DFT results

compound, space group, method, density of states within about 0.4 eV of the Fermi energy [states/eV per atom]
LiBa3N, P63/mmc, PBEsol+D3(BJ), 0.804